Q: What does r2SCAN give for an In atom (bonded to 6 O; 2.61 Å from the defect) at interstitial H (charge -1; as a hydroxyl; nearest metals In at 2.5 Å, In at 2.6 Å, In at 2.6 Å, In at 2.8 Å and In at 2.9 Å) in a-In-Zn-O (cation ratio In:Zn = 5:1) (remark: such values missed their lab check, which had only other elements; a learned potential made the glass; it may ionize in a larger cell; metals trap two of the electrons, and in HSE06 such forms are almost never as stable as charge +1)?
A: The C_Q(¹¹⁵In) is -119 MHz and the electric field gradient asymmetry parameter is 0.59.

Task: estimate the HISS result for fluorine substituting for oxygen in amorphous indium gallium oxide with In:Ga = 3:1 (O site originally coordinated by Ga (1.91 Å) and three In (2.20, 2.21, 2.33 Å), E_F at the CBM, referenced to ½F2 and ½O2) (remark: a learned potential made the glass; not checked against measurements; one site in one model; includes a lasting rearrangement of the glass).
Answer: energy required to form the defect in charge state +1 -0.43 eV

Task: estimate the LDA on r²SCAN+rVV10 geometries result for a free-standing rutile (P42/mnm) TiO2(101) slab with 6 cation layers (2×1 cell, 1 × (3 O replaced by 2 N) on each face per 50 Å² cell) (remark: not checked against measurements).
Answer: surface energy σ (mean of both faces, relative to the crystal and free NH3 and H2O at 0 K) 2.35 J/m^2, ΔE per 3 O → 2 N substitution (vs. bare film, NH3 in, H2O out, negative if favorable) 3.082 eV and absolute electrostatic potential energy difference between the vacuum regions on either side of the slab 0.00 eV

Task: estimate the HSE06 result for a Ge dangling bond (backed by two Si and one Ge) near the interface of SiO2 on relaxed Si0.25Ge0.75(001) (1.4 Å into the Si0.25Ge0.75 from interface 1, total charge 0, reaction: Ge• + H2 → Ge-H + H) (remark: one path at one site in one model; this method missed its lab check).
Answer: reaction energy referenced to isolated reactants, with the products fully separated 1.47 eV

Q: What does r²SCAN+rVV10 give for a Si dopant on a Bi site in rhombohedral bismuth(III) selenide (space group R-3m, No. 166)?
A: The net atomic charge of Si from Bader analysis, defect charge state +1 is 2.08 e.

Q: What does PBEsol ΔSCF on r²SCAN+rVV10 geometries give for an O atom (bonded to C; accepting 2 H bonds from O) of intact adsorbed hexafluoroacetylacetone (enol) on hydroxylated monoclinic HfO2(-111) slab carrying 2.3 terminal OH groups, 2.3 bridging OH groups and 2.3 H2O molecules per square nanometer of surface (surface coverage 0.76 nm⁻²) (remark: its lab check passed, but had no case like this; at best metastable, as a reacted form is lower; a bond of the surface opens)?
A: The O 1s binding energy (referenced to the vacuum level of the adsorbate-free surface, calibrated to one measured line) is 536.41 eV and the O 1s core-level shift with respect to the substrate line is 1.53 eV.

Q: What does HSE06 on r²SCAN+rVV10 geometries give for beryllium-doped Hf0.5Zr0.5O2 in the polar Pca2_1 phase, Be on 3.12% of cation sites with compensating V_O on 1.56% of O sites (Zr16Hf15BeO63 SQS supercell, one configuration, matched to the polar phase's (111) plane at +2% biaxial strain, own lowest-energy orientation) (remark: not checked against measurements)?
A: The energy relative to the polar orthorhombic Pca2_1 film is 0.0 meV per formula unit.

Task: estimate the r2SCAN result for a Zn atom (bonded to 4 O; 3.29 Å from the defect) at interstitial H (charge -1; as H on metal; nearest metals Zn at 1.7 Å, Zn at 1.8 Å, Zn at 2.4 Å, Zn at 3.0 Å and Zn at 3.3 Å) in amorphous In-Zn oxide (In:Zn = 1:3) (remark: not checked against measurements; a learned potential made the glass; it may ionize in a larger cell; usually not the lowest form at this charge; without the cell's charged background, about 0.2 eV higher per unit of positive charge; with the core hole its sign may differ).
Answer: initial-state Zn 1s binding energy relative to the average for zinc in the defect-free film -0.09 eV and initial-state Zn 1s core-level binding energy shift relative to the same atom in the defect-free structure -0.05 eV

Q: What does HSE06 give for the S-Sn pair (S_{O}–Sn_{Si}) in α-quartz silica (space group P3_221, No. 154) (charge +3, spin 1/2, about C1 symmetry, nucleus: O with 2 Si at 1.61 to 1.62 Å, 2.97 Å from the atom with the most spin)?
A: The smallest-magnitude principal value of the ¹⁷O hyperfine tensor is -7.79 MHz, the ¹⁷O HFC principal value A_ii (second largest in magnitude) is -7.81 MHz, the ¹⁷O A-tensor eigenvalue of largest magnitude is -19.0 MHz and the core contribution to the ¹⁷O Fermi contact term is 2.70 MHz.

Q: What does LAK with a full core hole on r²SCAN geometries give for an O atom (neighbours Ga at 1.96 Å (which has 5 O), Ga at 1.96 Å (5 O), In at 2.22 Å (5 O)) in amorphous In-Ga-Zn-O (In:Ga:Zn = 1:4:1) (quenched sample no. 1, free of defects, convolved with a 1 eV broadening function, energies calibrated on the observed peak of ZnO) (remark: such values missed their lab check; a learned potential made the glass)?
A: The O K-edge onset energy (σ = 0.25 Mb) is 531.53 eV, the centre of gravity of the oxygen K-edge X-ray absorption spectrum over 528–548 eV is 538.37 eV, the E_peak (O K-edge XAS, peak 1 of 3) is 533.9 eV, the O K-edge photoabsorption peak location (no. 2 of 3) is 537.6 eV and the energy position of peak 3 of 3 in the O K-edge absorption spectrum is 538.8 eV.

Q: What does r²SCAN+rVV10 + harmonic transition-state theory on rescaled rev-vdW-DF2 geometries and vibrations give for inward migration of F at Si-terminated C49-TiSi2(021) (axes a < c < b, 1.2 F atoms/nm², from its most stable site up to 2.37 Å deep to that 2.37 to 4.73 Å deep) (remark: not checked against measurements; the real surface would probably be partly covered by its own adatoms; a host atom moved far off its site; metastable, as a structure with a displaced host atom lies lower; a lower route may have been missed)?
A: The decadic logarithm of the 200 °C rate coefficient in s⁻¹ is 0.9, the decadic logarithm of the 300 °C rate coefficient in s⁻¹ is 3.0 and the decadic logarithm of the 400 °C rate coefficient in s⁻¹ is 4.4.

Task: estimate the ωB97X-D3(BJ) result for the ligand-exchange pathway from WOF4 + SiH(CH3)3 to WH(O)F3 + SiF(CH3)3 in the gas phase.
Answer: W–F bond distance (reacting bond, first reactant) 1.85 Å, W–F Mayer bond order in the first reactant (reacting bond) 1.02, W Hirshfeld charge (first reactant) 1.01 e, bond distance d(Si–H) (reactant 2, reacting bond) 1.49 Å, Mayer bond index for the Si-H bond that reacts in the second reactant 0.94 and Hirshfeld (stockholder) charge of silicon in the second reactant 0.36 e

Task: estimate the rev-vdW-DF2//r²SCAN+rVV10 result for the ligand transfer F* + Ga(CH3)3 → CH3* + GaF(CH3)2, which hands CH3 to a top Zr atom (originally bonded to 6 F) on β-ZrF4(100) (1.54 nm² cell) (remark: not checked against measurements).
Answer: adsorption energy E_ads prior to reaction, with negative values for exothermic adsorption -0.65 eV, E_rxn, isolated reactants to isolated products 1.03 eV, final-state energy before desorption, relative to the separated reactants -0.65 eV and product desorption energy 1.69 eV

Q: What does r²SCAN+rVV10 give for a shorted capacitor of polar (Pca21) HfO2 (001) between Mo(110) electrodes (8 cation planes thick, bcc Mo strained to fit the film, abrupt single-domain model, polarization counted from cubic fluorite, with 1 O removed for each outermost cation at its top interface, polarized toward the top interface) (remark: not checked against measurements)?
A: The change in conduction band offset at the top electrode relative to the stoichiometric interface is -1.75 eV.

Task: estimate the LAK on r²SCAN geometries result for an O atom (bonded to 2 In and 1 Ga; 3.16 Å from the defect) at an O vacancy holding one H (charge -1; as H on metal; the missing O was bonded to 3 In and 1 Zn; nearest metals In at 2.0 Å, Zn at 2.2 Å, In at 2.3 Å, In at 2.3 Å and Ga at 3.0 Å) in amorphous In-Ga-Zn-O (In:Ga:Zn = 3:1:1) (remark: such values missed their lab check; a learned potential made the glass; it may ionize in a larger cell; metals trap two of the electrons, and in HSE06 such forms are almost never as stable as charge +1; includes a lasting rearrangement of the glass).
Answer: C_Q (e²qQ/h) of ¹⁷O 3.85 MHz

Q: What does r2SCAN give for a H interstitial in cubic scandia (space group Ia-3, No. 206) (spin-polarized, total moment 1 μB at charge state 0 and 0 μB at charge state -1) (remark: one charge is never the lowest (negative U); such barriers missed their lab check, and real ones can be far lower)?
A: The classical electron-capture energy barrier from the crossing of the configuration-coordinate curves, initial charge 0 is 0.36 eV, the Marcus barrier height for electron trapping at the defect with charge 0 is 0.45 eV and the Marcus barrier for hole capture in charge state -1 is 0.00 eV.